Calculated properties

gas-phase abstraction Al(CH3CH(CH3)O)(CH3)2 + H → Al(CH3CH(CH3)O)(CH2)(CH3) + H2 / ωB97X-D3(BJ) / C-H distance (reacting bond in the first reactant) 1.10 Å / C-H Mayer bond order (reacting bond in the first reactant) 0.93 / Hirshfeld charge on the Al in the first reactant 0.61 e / Hirshfeld charge on the C at the reaction site in the first reactant -0.31 e